{"compound": "gas-phase protolytic ligand exchange between IrCl₃ and CH₃CH(CH₃)OH forming Ir(CH₃CH(CH₃)O)Cl₂ and HCl", "method": "collision-limit rate theory on ωB97M-V//ωB97X-D3(BJ)", "remark": "this method missed its lab check on rates; no saddle was found, and the real rate may be far lower; needs a change of spin, so may be far slower; the pair may be trapped as a complex; strong spin-orbit coupling is left out", "log10 of an upper bound on the rate constant in cm³ molecule⁻¹ s⁻¹ (100 °C, singlet path, high-pressure limit)": -13.0, "log10 of an upper bound on the rate constant in cm³ molecule⁻¹ s⁻¹ (200 °C, singlet path, high-pressure limit)": -12.8, "log10 of an upper bound on the rate constant in cm³ molecule⁻¹ s⁻¹ (300 °C, singlet path, high-pressure limit)": -12.7, "log10 of an upper bound on the rate constant in cm³ molecule⁻¹ s⁻¹ (400 °C, singlet path, high-pressure limit)": -12.6}
{"compound": "sapphire (aluminum(III) oxide)", "system": "pair made of the hydrogen interstitial and a zinc substitutional on aluminum, defect charge -1, electron spin 1/2, point symmetry ~C3", "method": "PBEsol on HSE06 geometries", "remark": "this charge is never the stable one", "net spin on all the Al atoms [electrons]": 0.02, "net spin on all the H atoms [electrons]": 0.57, "net spin on all the O atoms [electrons]": 0.37, "net spin on all the Zn atoms [electrons]": 0.04}
{"compound": "amorphous In-Ga oxide (In:Ga = 2:1)", "system": "O atom (of a hydroxyl; neighbours Ga at 2.04 Å (which has 6 O), In at 2.32 Å (5 O), In at 2.39 Å (6 O); H at 0.971 Å; 0.97 Å from the defect) at interstitial H (charge +1; as a hydroxyl; nearest metals Ga at 2.4 Å, In at 2.6 Å, Ga at 2.9 Å, In at 2.9 Å and In at 3.1 Å)", "method": "LAK with a full core hole on r2SCAN geometries", "remark": "such values missed their lab check; a learned potential made the glass", "shift of the onset of the O K-edge absorption (relative to the same atom without the defect) [eV]": 2.10, "shift of the centroid of the O K-edge absorption (relative to the same atom without the defect) [eV]": 0.70}
{"compound": "fluorinated wurtzite ZnO(10-10), with 11.9 F per nm²", "system": "surface Zn atom (bonded to 2 F and O, and to F of the adsorbate; 1.1 Å below the adsorbate-free surface's top heavy atom) beside reacted WF6 (split into F5W (on O and Zn) and F (on Zn)), coverage 0.75 per nm²", "method": "r2SCAN+rVV10", "remark": "the surface is metastable, as it has a lower form; other products may be lower", "shortest bond length Zn-F [Å]": 1.90, "longest bond length Zn-F [Å]": 2.00, "bond length Zn-O [Å]": 1.90, "bond length Zn-F (to the adsorbate) [Å]": 2.16}
{"compound": "H/Ge(100)-(2×1) with H-Ge-Ge-H dimers", "system": "etch step (*Ge)2GeH2 + H(g) → (*Ge)GeH3 + *Ge• (H• breaking the Ge-Ge back bond; once the site has reacted with 1 H2), simulation cell of 1.28 nm²", "method": "HSE06-D3(BJ)//r2SCAN+rVV10 with a ωB97M-V cluster correction", "remark": "not checked against measurements", "reaction energy (from the separated reactants to the product) [eV]": -1.10}
{"compound": "HCOOH on the COD-covered Ru(0001) surface (1.3 COD nm⁻²)", "system": "1.59 nm² cell, cod: 1,5-cyclooctadiene", "method": "RPBE//rev-vdW-DF2", "remark": "the same calculation in rev-vdW-DF2 missed its lab check on clean surfaces", "adsorption energy (negative if bound) [eV]": -0.02}
{"compound": "hydroxylated m-ZrO₂(-111) slab with 4.5 bridge-bonded OH per nm² of surface", "system": "surface Zr atom (bonded to 6 O, and to N of the adsorbate; 1.5 Å below the adsorbate-free surface's top heavy atom; one of 2 alike) beside intact adsorbed HfCp(NMe2)3, θ = 0.75 nm⁻²", "method": "HSE06 ΔSCF on r2SCAN+rVV10 geometries", "remark": "its lab check passed, but had no case like this; partly dissociated, with a bond stretched by over 18%; its calibration, in a metal, may not carry over; at best metastable, as a reacted form is lower; a bond of the surface opens; less sure, as electrons probably drifted into a level that the hole pulls down; less sure for a transition metal in a compound", "core-level Zr 3d5/2 binding energy (from the vacuum level of the adsorbate-free surface, calibrated to one measured line) [eV]": 186.12}
{"compound": "phosphosilicate glass (PSG) with P:Si = 1:8 (Si₃₂P₄O₇₄ model)", "system": "reaction P=O + H2 → P(H)-OH of one molecule with one P=O bond, at the bond with the most stable TS found", "method": "r2SCAN on r2SCAN+rVV10 geometries", "remark": "barely checked against measurements; the glass is a bond-switching model; probably about 0.2 eV too low, to judge by coupled cluster on molecules", "activation barrier (from the molecule's lowest state beside the bond) [eV]": 1.66}
{"compound": "production of NiPr₂⁻ plus MoF₅ by dissociative attachment of a free electron to vapor-phase MoF₅(NiPr₂)", "method": "r2SCAN-D4//ωB97X-D3(BJ)", "remark": "not checked against measurements", "thermochemical threshold energy at 0 K [eV]": 1.53}
{"compound": "SnF₄(001)", "system": "reaction Sn(Me2amd)* + F* + H(Me2amd)(g) → Sn(Me2amd)2* + HF(g) (Me2amd = N,N'-dimethylacetamidinate) at a top Sn atom (originally bonded to 6 F), surface area of 1.65 nm² per cell", "method": "HSE06-D3(BJ)//r2SCAN+rVV10", "remark": "not checked against measurements", "reaction energy of the ligand's uptake [eV]": -0.22}
{"compound": "reaction Hf(CH3O)(MeCp)2(CH3)* → Hf(cyclo[C(CH2)CHCHCHCH])(CH3O)(MeCp)(CH3)* + H* on Hf/N-terminated HfN(100)", "method": "harmonic transition-state theory on r2SCAN+rVV10//rev-vdW-DF2", "remark": "the same calculation in rev-vdW-DF2 missed its lab check on barriers", "log10 of the forward rate constant in s⁻¹ (200 °C)": 2.0, "log10 of the forward rate constant in s⁻¹ (300 °C)": 3.7, "log10 of the forward rate constant in s⁻¹ (400 °C)": 4.9, "log10 of the reaction probability per collision from the gas (300 °C)": 0.0}
{"compound": "(111)-oriented TiN with one NH on every N site of the next growth layer", "system": "C atom (in C2H6Ga; bonded to 3 H and Ga; one of 2 alike) of the adsorbed product of the step N-H* + GaMe3 → N-GaMe2* + CH4, θ = 1.08 nm⁻²", "method": "r2SCAN ΔSCF on r2SCAN+rVV10 geometries", "remark": "not checked against measurements; an idealized termination; the product may have lower forms", "initial-state part of the C 1s shift (relative to C bonded to 3 H and Ga in gaseous GaMe3, after adding the adsorbate-free surface's work function) [eV]": -0.97}
{"compound": "step c-[CH(O)CH₂CH₂CHCHCH₂CH₂CH](ad) → cod(ad) + O(ad) on the (111) facet of Pt", "system": "cod: 1,5-cyclooctadiene", "method": "harmonic transition-state theory on optB88-vdW//rev-vdW-DF2", "remark": "the same calculation in rev-vdW-DF2 missed its lab check on barriers", "log10 of the forward rate constant in s⁻¹ (200 °C)": 2.8, "log10 of the forward rate constant in s⁻¹ (300 °C)": 4.7, "log10 of the forward rate constant in s⁻¹ (400 °C)": 6.0, "log10 of the backward rate constant in s⁻¹ (300 °C, per site at unit coverages)": 2.3}
{"compound": "β-Si₃N₄(0001) surface terminated with 6.0 NH₂ and 6.0 NH per nm²", "system": "band of the bend of NH bonded to two Si (the higher in wavenumber of 2 such; 3 modes per cell) at the reacting site after the step N-H* + SiHCl3 → N-SiHCl2* + HCl, in-plane cell area of 1.5 nm²", "method": "GGA-PBEsol", "remark": "not checked against measurements; the product may have lower forms", "infrared intensity (per cell, field normal to the surface) [km/mol]": 150}
{"compound": "a-InGaZnO₄ model prepared by cooling at 3 K/ps", "system": "Ga atom (bonded to 4 O; 3.69 Å from the defect) at an O vacancy with one H 2.2 Å away (charge -1; as H on metal; the missing O was bonded to 2 Ga and 1 Zn; the metals nearest to the vacant site are Ga at 1.6 Å, Ga at 1.6 Å, Zn at 2.1 Å, Ga at 3.2 Å and Zn at 3.4 Å)", "method": "HSE06 on r2SCAN geometries", "remark": "such values missed their lab check; a learned potential made the glass; metals trap two of the electrons, and in HSE06 such forms are almost never as stable as charge +1", "quadrupole coupling C_Q of ⁷¹Ga [MHz]": -21.5}
{"compound": "amorphous oxide of In and Ga in the atomic ratio 1:2", "system": "In atom (neighbours O at 2.05, 2.11, 2.18 and 2.23 Å; H at 1.71 Å; nearest metal Ga at 3.21 Å; 1.71 Å from the defect) at an O vacancy holding one H (charge -1; as H on metal; the missing O was bonded to 2 In and 1 Ga; nearest metals In at 1.6 Å, Ga at 1.8 Å, In at 2.5 Å, Ga at 3.1 Å and Ga at 3.3 Å)", "method": "r²SCAN", "remark": "such values missed their lab check, which had only other elements; a learned potential made the glass; metals trap two of the electrons, and in HSE06 such forms are almost never as stable as charge +1", "quadrupole coupling C_Q of ¹¹⁵In [MHz]": -360, "field-gradient asymmetry η": 0.32}
{"compound": "monoclinic gallium sesquioxide", "system": "pair made of a magnesium substitutional on gallium and a chlorine substitutional on oxygen, charge +1, spin 1/2, on the O site with 3 Ga at a mean 1.91 Å and the Ga site with 6 O at a mean 2.00 Å, about C1 symmetry, nucleus: Mg with 5 O at 1.95 to 2.17 Å and 1 Cl at 2.40 Å, part of the defect, 2.17 Å from the atom with the most spin", "method": "DD-PBE0 on HSE06 geometries", "net spin on the atom (in its Voronoi cell) [electrons]": -0.004}
{"compound": "Pca21 HfO₂ with S replacing 1.56% of the anions", "system": "crossing pathway (O through the cation planes, via Pbcm), uniform ferroelectric switching in a Hf₃₂O₆₃S supercell at zero stress", "method": "LDA", "remark": "the same calculation in r2SCAN+rVV10 missed its lab check; real films switch at far lower fields", "intrinsic coercive field from the path's steepest slope (forward) [MV/cm]": 17.0, "intrinsic coercive field from the path's steepest slope (backward) [MV/cm]": 16.9}
{"compound": "a-HfO₂ on monolayer WS₂", "system": "O atom (bonded to 3 Hf at 1.99 to 2.08 Å; 4.4 Å from the defect's centre; 4.1 Å into the amorphous HfO2 from the other interface) at an O vacancy (charge 0; 6.2 Å into the amorphous HfO2 from the interface) in a stack", "method": "HSE06 on HSE06+D3(BJ) geometries", "remark": "one small model of the interface", "intrinsic-atomic-orbital (IAO) charge of O (ground state) [e]": -0.74}
{"compound": "Cu", "space_group": "Fm-3m", "system": "V-O pair (V on Cu's site and interstitial O), 108-site supercell, 3.01 Å apart, sharing 3 host neighbours, O beside 6 Cu", "method": "r²SCAN", "remark": "not checked against measurements", "binding energy (positive if they attract) [eV]": -0.061}
{"compound": "clean InP(111)A-(2×2) surface", "system": "reaction P2(g) → P2* (adsorption of a growth species), A = 1.80 nm² per surface cell", "method": "r2SCAN+rVV10", "remark": "not checked against measurements", "adsorption energy (negative if bound) [eV]": -1.10}
{"compound": "hydroxylated m-HfO₂(001) slab with 7.6 bridge-bonded OH per nm² of surface", "system": "surface O atom (bonded to 2 Hf; accepting an H bond from N; 0.8 Å below the adsorbate-free surface's top heavy atom) beside reacted HfCp(NMe2)3 (turned into C11H24HfN3 (with H from the slab, on Hf and O)), θ = 0.95 nm⁻²", "method": "PBEsol ΔSCF on r2SCAN+rVV10 geometries", "remark": "its lab check passed, but had no case like this; other products may be lower", "core-level O 1s binding energy (from the vacuum level of the adsorbate-free surface, calibrated to one measured line) [eV]": 534.58, "core-level O 1s binding-energy shift (relative to the substrate's own line) [eV]": -0.82}
{"compound": "Co/Si-terminated CoSi(100) with one Si atom 4.4 Å below the surface replaced by Sc", "method": "RPBE on rescaled rev-vdW-DF2 geometries", "remark": "the same calculation in rev-vdW-DF2 missed its lab check on pure metals; the clean slab may be magnetic", "substitution energy (Sc taken from solid Sc, Si returned to solid Si) [eV]": 0.95}
{"compound": "NiAl (nickel monoaluminide)", "space_group": "Pm-3m, No. 221", "system": "freestanding [100]-oriented nanowire, 0.91 nm in diameter,, 16 atoms per unit cell, composition Al₈Ni₈, T = 300 K, transport along the wire axis", "method": "r²SCAN", "remark": "not checked against measurements; magnetic here, unlike the bulk, perhaps spuriously; functionals differ widely on its moments; another spin state competes; another spin state is nearly tied, and may conduct very differently", "share of the ballistic conductance in the majority spin channel [%]": 49}